Calculated properties

According to PBE, cubic Ba4O3Se (Pm-3m, No. 221) has an enthalpy of formation of -2.2 eV/atom.